Computed values

Formula, System, Theory, Sc-H distance (new bond in the first product) [Å], Sc-H Mayer bond order (new bond in the first product), Hirshfeld charge on the Sc in the first product [e], Si-N distance (new bond in the second product) [Å], Si-N Mayer bond order (new bond in the second product), Hirshfeld charge on the Si at the reaction site in the second product [e]
gas-phase ligand exchange Sc(Me-amd)Cp2 + Si2H6 → ScHCp2 + CH3NC(CH3)N(CH3)SiH2SiH3, "Me-amd: N,N'-dimethylacetamidinate", ωB97X-D3(BJ), 1.82, 0.96, 0.40, 1.77, 1.12, 0.25